Pb2LaF7 in Imm2 / r2SCAN / ΔHf -3.28 eV atom⁻¹
Ba2MgSi2O7 in P-421m, no. 113 / r²SCAN+U, scaled to measurement / r²SCAN+U emission energy Eem of Mn²⁺ 2.28 eV
Dy2CrGeO8 in I-4m2, no. 119 / HSE06 (remark: 4f levels left out) / computed minimum vertical gap between the valence and conduction bands 2.75 eV
CoP in Pnma, no. 62 / r2SCAN / ΔHf -0.51 eV atom⁻¹ [measured: formation enthalpy -35 kcal/mol (298 K)]
NC–Si–Si(NH)–CH3 dimers at −0.8% strain / VASP (PBE, half hole) / 2p core-level shift (CLS) of the right-hand silicon atom 0.51 eV
YbNi2B2C in I4/mmm, no. 139 / r2SCAN / V/N 10.6 Å³ per atom
CaYSi4N7 in P63, no. 173 / PBEsol, at the excited state's structure / depth of the Ce³⁺ 5d level below the conduction band minimum 0.59 eV
Si: silicon with 1 As and 1 B added, and 3 Si removed, structure d24249 / our DFT code (PBEsol) / energy change from the start -0.40 eV